Computed values

HfNiSi₂ in Pmn2₁ (ε_[100] = +0.75%, uniaxial) was studied in MACE-MPA-0 (machine-learned potential), where its atomic volume equals 14.1 Å³ per atom.